Simulation summary

| formula | case | functional | remark | result |
|---|---|---|---|---|
| NiAl (110), bare | reaction [C4H9S]* + Ru(EtCp)2 → EtCp* + [C4H9S]Ru(EtCp) (Ru(EtCp)2 = bis(ethylcyclopentadienyl)ruthenium) at a full inhibitor layer of butanethiol (bound by BuSH → C4H9S* + ½ H2; 6.5 per nm²), less one molecule per cell,, cell footprint 0.92 nm², gas pressure set to 10 Pa | transition-state theory on r2SCAN+rVV10 | not checked against measurements; a lower path may exist; an inhibitor lifts off the surface, over an unknown barrier; from a constrained structure, not a true saddle; the reference layer relaxed to a lower form; with estimated vibrations | log10 of the pre-exponential factor for the reaction from the adsorbed state in s⁻¹ at 250 °C 14.0; log10 of the surface reaction rate constant relative to the adsorbed state, k in s⁻¹, T = 250 °C -46.8 |
| amorphous WO3 with 4.1 OH per nm² (a model of tungsten's native oxide), carrying the product of O-H* + Ru(dmpd)2 → O-Ru(dmpd)* + Hdmpd | reaction Ru(dmpd)* + H2 → RuH* + Hdmpd, 1.46 nm² cell, gas at 10 Pa | transition-state theory on optB88-vdW//r2SCAN+rVV10 | not checked against measurements; a structure isn't fully relaxed; one patch of a glass that a learned potential made; the precursor's own reaction is doubtful | E_a for desorption of the gaseous product (Arrhenius, 250 °C) 3.55 eV; log10 k_des (k_des in s⁻¹) for the gaseous product at 250 °C -14.2 |